{"compound": "In3Rh2La3", "space_group": "No. 157", "system": "La_In^{0}, 24-atom simulation cell, with respect to the elemental phases", "method": "DFT (r2SCAN)", "E_form [eV]": 0.66}
{"compound": "Mn2Al3Si2", "space_group": "Cm", "system": "neutral Si interstitial, 35-atom cell, from the pure elements", "method": "DFT (PBEsol)", "remark": "doubtful: a label or description may not fit the structure that was computed", "E_form [eV]": 0.05}
{"compound": "RuCaB", "space_group": "No. 129", "system": "Ru_i^{0}, 24-atom simulation cell, with respect to the elemental phases", "method": "MACE-MPA-0 (machine-learned potential)", "E_form [eV]": 1.25}
{"compound": "ordered CsAuI0.75Br2.25", "space_group": "No. 38", "method": "DFT (r2SCAN)", "remark": "doubtful", "formation energy referenced to the I4/mmm phases of CsAuBr3 and CsAuI3 [meV/atom]": -2.115}
{"compound": "MoTaS3Se", "space_group": "No. 156", "method": "r²SCAN+rVV10", "near-Fermi-level density of states (DOS, window half-width ≈ 0.4 eV) [states/eV per atom]": 0.341}
{"compound": "Sr4Ba2Te5S", "space_group": "No. 2", "method": "HSE12s", "K_0 [GPa]": 35}
{"compound": "TiSi4C5", "space_group": "Imm2", "system": "neutral C vacancy (next to 2 Si and 2 Ti), 50-atom cell, from the pure elements", "method": "r²SCAN+rVV10", "remark": "doubtful: it includes the strain energy of another functional's geometry", "E_form [eV]": 2.20}
{"compound": "ordered Mg0.5Cd0.5Se0.25Te0.75", "space_group": "No. 38", "method": "DFT (PBEsol)", "electron effective mass m* [m₀]": 0.12}
{"compound": "zinc blende aluminium arsenide", "space_group": "No. 216", "system": "Cl_As, 1-in-27 replacement", "method": "DFT (r2SCAN)", "lattice parameter along the a axis [Å]": 5.682, "avg. dopant–NN distance (4 neighbors) [Å]": 2.662, "change in cell volume per atom [%]": 0.196}
{"compound": "(1 0 0) ordered Rb0.5Li0.5Cl surface", "space_group": "No. 129", "system": "11.8 Å thick layer", "method": "r²SCAN+rVV10", "computed direct gap E_g,dir [eV]": 5.695}
{"compound": "PuRh3", "space_group": "Pm-3m", "system": "(111) surface, 9.1 Å film", "experiment": "bulk PuRh3 (AuCu3 type, Pm-3m): band gap = 0 eV (metallic, no gap)", "method": "hybrid DFT (HSE06)", "computed band gap [eV]": 0.00}
{"compound": "Zn6S3Se2Te", "space_group": "P3m1", "system": "Li substituting for Zn (site 4 of 6), 1 in 18", "method": "r²SCAN+D3(BJ)", "computed largest energy gap near the Fermi level [eV]": 1.448, "computed electronic gap between occupied and empty levels [eV]": 0.000}
{"compound": "Al4Ga3CuBa2", "space_group": "No. 115", "system": "Va_Ba^{0}, cell size N_atoms = 30", "method": "rev-vdW-DF2", "near-Fermi-level density of states (DOS, window half-width ≈ 0.4 eV) [states/eV per atom]": 0.400}
{"compound": "Ga4Zn3PdSr2", "space_group": "No. 21", "system": "Sn_Zn (5-fold site), 1-in-9 replacement", "method": "DFT (r2SCAN)", "ΔE_sub [eV]": -0.02}
{"compound": "AlCd2LiSe4", "space_group": "No. 82", "system": "Va_Se^{0}, cell size N_atoms = 40", "method": "DFT (PBEsol)", "average displacement of first-nearest-neighbor atoms away from the defect site [Å]": -0.354, "largest atomic shift in the host crystal [Å]": 0.771}
{"compound": "ordered CdSi0.5Ge0.5P0.5As1.5", "space_group": "No. 1", "method": "PET-MAD-S 1.6+D3(BJ) (machine-learned potential)", "Voigt–Reuss–Hill shear modulus [GPa]": 32.68, "isotropic Young's modulus in the Voigt–Reuss–Hill (VRH) scheme [GPa]": 84.49, "highest zone-center phonon frequency of the computed cell [cm-1]": 437.8, "formation energy referenced to the C2 phases of Cd2Si2PAs3 and Cd2Ge2PAs3 [meV/atom]": -1.696, "Poisson's ratio ν_H in the Hill approximation": 0.293, "aggregate compressional wave velocity V_P [km/s]": 4.658}